DFT results

Calculations on a neutral Ni-on-Zn antisite (next to 10 Zn) in YNiZn11 (P-1) (26-atom cell) with HISS yield a density of states within about 0.4 eV of the Fermi level of 0.323 states/eV per atom.
With r2SCAN-L, we obtain for an arsenic dopant on a vanadium site (12-fold site) in tetragonal B2V3 (P4/mbm, No. 127) (substitution level 1/18) a density of states within about 0.4 eV of the Fermi level of 0.389 states/eV per atom.
Calculations on an oxygen dopant on a nitrogen site in hexagonal Ba3FeN3 (P6_3/m, No. 176) (substitution level 1/12) with BLYP yield a density of states within about 0.4 eV of the Fermi level of 0.370 states/eV per atom, a spin polarisation near the Fermi level of 3.35 %, a net spin moment of the cell of 0.699 μB and a largest spin moment on one atom of 1.454 μB.
With r2SCAN, we obtain for the neutral titanium vacancy (next to 2 C and 3 O) in monoclinic C4O3Ti8 (C2/m, No. 12) (periodic cell with 30 atoms) a density of states within about 0.4 eV of the Fermi level of 0.403 states/eV per atom.
With HISS, we obtain for a zirconium dopant on a vanadium site in rhombohedral divanadium trioxide (substitution level 1/16) a density of states within about 0.4 eV of the Fermi level of 0.079 states/eV per atom, a spin polarisation near the Fermi level of 99.91 %, a net spin moment of the cell of 31 μB and a largest spin moment on one atom of 1.763 μB.
Calculations on a zinc dopant on a platinum site in Cr3Si-type Mo3Pt (substitution level 1/8) with HSE12s yield a density of states within about 0.4 eV of the Fermi level of 0.774 states/eV per atom.
Calculations on a gold dopant on a copper site in hexagonal CuNiSiSr (P-6m2, No. 187) (substitution level 1/8) with SG4 yield a density of states within about 0.4 eV of the Fermi level of 0.501 states/eV per atom.
Calculations on a neutral native silver interstitial in tetragonal Ag4Au5 (I4/mmm, No. 139) (periodic cell with 27 atoms) with r2SCAN+SOC yield a density of states within about 0.4 eV of the Fermi level of 0.283 states/eV per atom.
Calculations on the neutral platinum vacancy (10-fold site) in tetragonal Pt5SbSn (P4/mmm, No. 123) (periodic cell with 28 atoms) with HSE06 yield a density of states within about 0.4 eV of the Fermi level of 0.303 states/eV per atom.
Calculations on a neutral Cu vacancy (4-fold site) in Sr2Cu3Se2O2 (I4/mmm) (36-atom cell) with r2SCAN (remark: doubtful: a missing or small moment may come from starting with too little spin, or none) yield a density of states within about 0.4 eV of the Fermi level of 0.293 states/eV per atom.
With MS0, we obtain for monoclinic O2Sc5 (C2/c, No. 15) a density of states within about 0.4 eV of the Fermi level of 0.952 states/eV per atom.
With r2SCAN, we obtain for neutral scandium on the silver site in cubic AgIrScZr (F-43m, No. 216) (periodic cell with 32 atoms) a density of states within about 0.4 eV of the Fermi level of 0.790 states/eV per atom.